DFT results

WC gives PbSi<sub>2</sub>C<sub>3</sub> [Imm2, No. 44] (+2.4% uniaxial strain along [010]) an effective mass of electrons of 0.28 m0. rSCAN predicts that ZrWSSe<sub>3</sub> [P3m1, No. 156] (remark: doubtful) has an average DOS within approximately ±0.2 eV of the Fermi level of 0.143 states/eV per atom. PET-OMat-S (machine-learned potential) predicts that Zr<sub>2</sub>TiC [P6<sub>3</sub>/mmc, No. 194] (-0.8% biaxial strain in the (0001) plane) has a strain energy E<sub>s</sub> of 1.909 meV atom⁻¹ and an average in-plane stress (tensile positive) of -2.210 GPa. DFT-PBE gives alpha-Si3N4 [P31c] (-1.6% biaxial strain in the (10-10) plane) a c of 5.569 angstrom, a mass density of 3.186 g cm⁻³, an avg. NN distance r<sub>NN</sub> of 1.727 angstrom, a d<sub>min</sub>(Si–first shell) of 1.716 angstrom, a maximum first-shell bond length around silicon of 1.751 angstrom and an ε<sub>⊥</sub> (normal to the (10-10) plane) of 1.045 %. When unstrained Si3N4 (α, P31c) is measured, a = 7.748, c = 5.617 Å (polycrystal, X-ray diffraction) and the density is 3.186 g/cm³ (single crystal, X-ray density, X-ray diffraction). DFT (LDA) predicts that Ag<sub>5</sub>CuBi<sub>2</sub> [Pmm2, No. 25] (on the lattice of Ag5CuSn2) has an average DOS within approximately ±0.2 eV of the Fermi level of 0.273 states/eV per atom. DFT-PBEsol predicts that Ag<sub>3</sub>Mo [Fm-3m, No. 225] (remark: not the ground state) has a net spin moment of 0.15 Bohr magnetons per atom. optB88-vdW predicts that WMoP2I2 [Pmc21] (at 2 GPa) has an average DOS within approximately ±0.4 eV of the Fermi level of 0.598 states/eV per atom. revPBE gives WGeSi [I4mm, No. 107] an average DOS within approximately ±0.2 eV of the Fermi level of 0.168 states/eV per atom and an average band velocity magnitude at E<sub>F</sub> of 4.857 10⁵ m/s.